* CdZnTe₂(112̄0) surface [P3m1, #156], slab thickness = 13.3 Å: DFT-r2SCAN E_surf 0.2 J m⁻²
* rutile SnO₂ [P4₂/mnm, #136], point defect Hᵢ (q = 0), +3% biaxial (001) strain, 24-atom supercell, O-rich conditions: revPBE+D3(BJ) (remark: doubtful: it includes the strain energy of another functional's geometry) formation energy E_f 0.5 eV
* InGaAl₄As₆ [P2, #3], point defect Sn_{As} (next to 4 Al), 1/12 substitution: DFT (LDA) (remark: doubtful) net spin magnetisation per cell 0.000 μB, largest atomic spin magnetic moment 0.000 μB
* Cu3Au-type MnPt₃(1 1 1) surface, slab thickness = 8.9 Å: DFT-r2SCAN largest atomic spin magnetic moment 4.170 μB
* InGaAl2N4 [P-42m], Zn substituting for Al, 25% Zn: DFT-PBE a-axis length 4.647 Å, unit-cell parameter c 4.584 Å, average distance from the dopant site to its 4 nearest neighbors 2.037 Å, relative variation of the volume per atom 1.935 %
* Mo(1 1 0) surface, slab thickness = 11.1 Å: DFT-r2SCAN (remark: doubtful: it includes the strain energy of another functional's geometry) E_surf 3.0 J m⁻² [measured: Mo (bcc, Im-3m): mean surface energy 2.2 J/m²]
* CdMgSSe(112̄0) surface [R3m, #160], slab thickness = 8.3 Å: DFT (LDA) (remark: doubtful: it includes the strain energy of another functional's geometry) E_surf 0.5 J m⁻²
* PtNiGeSi(1 1 0) surface [P4mm, #99], slab thickness = 9.5 Å: DFT-PBEsol E_surf 0.8 J m⁻²
* InAlCO(112̄0) surface [P3m1, #156], slab thickness = 8.5 Å: DFT-PBE electron work function 4.3 eV
* tetragonal WO₃ [P4/ncc, #130], point defect Mo_{W}, 1/8 substitution: PBE0@PBE (remark: doubtful: the cells may differ in a second way, such as a distortion that only some of them made, so their differences needn't come from the stated change) calculated width of the largest electronic gap close to EF 3.607 eV, calculated highest occupied to lowest unoccupied eigenvalue gap 3.607 eV [measured: undoped WO3 (P21/c): band gap 2.6 eV (bulk)]
* Hf₂Ni₂Al(1 0 0) surface [P4/mbm, #127], slab thickness = 7.0 Å: DFT-PBE electron work function 3.9 eV
* In₂O₃(1 1 0) surface [C2/m, #12], slab thickness = 6.4 Å: rev-vdW-DF2 (remark: doubtful: it includes the strain energy of another functional's geometry) E_surf 1.0 J m⁻²
* Eu3LuHg2Cd2 [P-4m2]: MACE-MPA-0 (machine-learned potential) isotropic aggregate VS 1.497 km s⁻¹, Debye temperature ΘD from the average sound velocity 162.0 K
* Cs2SnBr2I4 [Imm2]: DFT-PBE a-axis length 8.416 Å, unit-cell edge length b 11.80 Å, unit-cell parameter c 8.343 Å, ρ 4.216 g cm⁻³, mean NN distance 3.101 Å, average distance between Cs and its 12 nearest neighbours 4.187 Å
* Sr₂HfZrO₆(1 0 0) surface [I4/m, #87], slab thickness = 8.6 Å: DFT-PBEsol CBM depth below vacuum 2.2 eV
* Co₂NiSi₆ [P3̄m1, #164]: PBE+SOC N(E) within ~0.4 eV of EF 0.243 states/eV per atom
* HfSn3Si2Ge2O16 [Pmm2]: MACE-MPA-0 (machine-learned potential) Hill shear modulus 113.2 GPa, Young's modulus E in the Hill approximation 287.7 GPa, highest phonon frequency at q = 0 for the cell used in the calculation 799.7 cm⁻¹, ΔH_mix relative to Sn₂SiGeO₈ (Immm) and Hf₂SiGeO₈ (Immm) 1.887 meV atom⁻¹
* Na₂ZnS₂ [Ibam, #72], point defect Zn_{Na} (q = 0), 30-atom cell, chemical potentials of the pure elements: DFT-r2SCAN (remark: doubtful: it includes the strain energy of another functional's geometry) formation energy E_f 3.1 eV
* NiSi(0 0 1) surface [Pmmn, #59], slab thickness = 18.7 Å: DFT-PBEsol electron work function 4.6 eV [measured: NiSi (Pnma): work function 4.82 eV]
* WTaO₄ [P4̄2₁m, #113]: revPBE N(E) within ~0.4 eV of EF 0.360 states/eV per atom
* Co2Ta3Nb3S12 [P321]: RPBE (remark: doubtful: it includes the strain energy of another functional's geometry) ΔH_mix relative to CoTa₃S₆ (P6322) and CoNb₃S₆ (P6322) -0.495 meV atom⁻¹
* Pd₄Ni₂Si₃(0 1 0) surface [Amm2, #38], slab thickness = 5.3 Å: DFT-r2SCAN E_surf 2.0 J m⁻²
* MoGe [P2₁3, #198]: MACE-MPA-0 (machine-learned potential) cell volume per atom 16 A^3/atom
* Ga₆Se₅S, nanosheet: PW91 (remark: doubtful) ionization energy 6.0 eV